{"compound": "lithium indium titanium chloride (LiIn2TiCl6)", "space_group": "P-1, triclinic", "method": "r²SCAN+U", "Cl 3p-band center vs. VBM (occupied states) [eV]": -3.16}
{"compound": "Rb3Tl4InI8", "space_group": "R-3m", "method": "r²SCAN+rVV10", "In 5s-band center vs. VBM (occupied states) [eV]": -2.95, "electron occupation of the 5p subshell per indium atom": 0.9, "electron occupation of the 5p subshell per iodine atom": 5.4, "I 5p-band center vs. VBM (occupied states) [eV]": -1.90}
{"compound": "ordered KTe0.5S1.5", "space_group": "P2_1/c, monoclinic", "method": "r²SCAN+rVV10", "S 3p-band center vs. VBM (occupied states) [eV]": -1.21}
{"compound": "potassium silver lanthanum bromide (K2AgLaBr6)", "space_group": "P2_1/c, monoclinic", "method": "r²SCAN+rVV10", "La 4f-band center vs. VBM (occupied states) [eV]": -1.28, "electron occupation of the 4p subshell per bromine atom": 5.5, "Br 4p-band center vs. VBM (occupied states) [eV]": -1.79}
{"compound": "rubidium sodium thallium chloride (Rb2NaTlCl6)", "space_group": "P2_1/c, monoclinic", "method": "r²SCAN+rVV10", "Cl 3p-band center vs. VBM (occupied states) [eV]": -0.83}
{"compound": "Rb2NaPaS4", "space_group": "P2/m", "method": "r²SCAN+rVV10", "S 3p-band center vs. VBM (occupied states) [eV]": -1.37}
{"compound": "LaAgTeSe", "space_group": "P21/c", "method": "r²SCAN+rVV10", "Te 5s-band center vs. VBM (occupied states) [eV]": -11.10, "electron occupation of the 5p subshell per tellurium atom": 4.6, "Te 5p-band center vs. VBM (occupied states) [eV]": -2.47, "electron occupation of the 4p subshell per selenium atom": 4.6, "Se 4p-band center vs. VBM (occupied states) [eV]": -2.69}
{"compound": "Ba2GaSbS5", "space_group": "Pnma, orthorhombic", "method": "r²SCAN+rVV10", "Sb 5s-band center vs. VBM (occupied states) [eV]": -7.70, "electron occupation of the 5p subshell per antimony atom": 2.4, "electron occupation of the 3p subshell per sulfur atom": 4.9, "S 3p-band center vs. VBM (occupied states) [eV]": -1.79}
{"compound": "rubidium plutonium chloride (RbPuCl6)", "space_group": "P-31c, trigonal", "method": "r²SCAN+U", "Cl 3p-band center vs. VBM (occupied states) [eV]": -1.12}
{"compound": "RbGdTeSe", "space_group": "R3m, rhombohedral", "method": "r²SCAN+rVV10", "Te 5s-band center vs. VBM (occupied states) [eV]": -9.81, "electron occupation of the 5p subshell per tellurium atom": 4.8, "Te 5p-band center vs. VBM (occupied states) [eV]": -1.40, "electron occupation of the 4p subshell per selenium atom": 4.9, "Se 4p-band center vs. VBM (occupied states) [eV]": -2.07}
{"compound": "TlAgGeBr4", "space_group": "P2_1/m, monoclinic", "method": "r²SCAN+rVV10", "Ge 4s-band center vs. VBM (occupied states) [eV]": -6.21, "electron occupation of the 4p subshell per germanium atom": 1.8, "electron occupation of the 4p subshell per bromine atom": 5.3, "Br 4p-band center vs. VBM (occupied states) [eV]": -2.19}
{"compound": "NaCeSeS", "space_group": "R3m, rhombohedral", "method": "r²SCAN+rVV10", "S 3p-band center vs. VBM (occupied states) [eV]": -3.20}
{"compound": "BaGdAuTe3", "space_group": "Cmcm", "method": "r²SCAN+rVV10", "Au 5d-band center vs. VBM (occupied states) [eV]": -4.25, "electron occupation of the 5s subshell per tellurium atom": 1.8, "Te 5s-band center vs. VBM (occupied states) [eV]": -11.11, "electron occupation of the 5p subshell per tellurium atom": 4.8, "Te 5p-band center vs. VBM (occupied states) [eV]": -2.59}
{"compound": "RbTl2In3Br6", "space_group": "C2/m", "method": "r²SCAN+rVV10", "In 5s-band center vs. VBM (occupied states) [eV]": -2.58, "electron occupation of the 5p subshell per indium atom": 0.8, "electron occupation of the 4p subshell per bromine atom": 5.4, "Br 4p-band center vs. VBM (occupied states) [eV]": -2.51}
{"compound": "TlHgCoCl5", "space_group": "C2/c", "method": "r²SCAN+U+rVV10", "Co 3d-band center vs. VBM (occupied states) [eV]": -3.05, "electron occupation of the 3p subshell per chlorine atom": 5.6, "Cl 3p-band center vs. VBM (occupied states) [eV]": -2.11}
{"compound": "CmCd3P3", "space_group": "P6_3/mmc, hexagonal", "method": "r2SCAN", "P 3p-band center vs. VBM (occupied states) [eV]": -2.73}